WC gives monoclinic AlIn2Ga3N6 (Cm, No. 8) (+1% uniaxial strain along [100]) an electron effective mass of 0.12 m0. DFT-PBEsol gives trigonal GeSi3O8 (P3, No. 143) (-0.8% uniaxial strain along [0001]) an electron effective mass of 0.63 m0. DFT-r2SCAN gives tetragonal LaBiAl2O6 (P42/mcm, No. 132) (-1% biaxial strain in the (001) plane) an electron effective mass of 0.46 m0. DFT-PBEsol predicts that hexagonal Ge3Hf3N8 (P-6, No. 174) has an electron effective mass of 0.33 m0.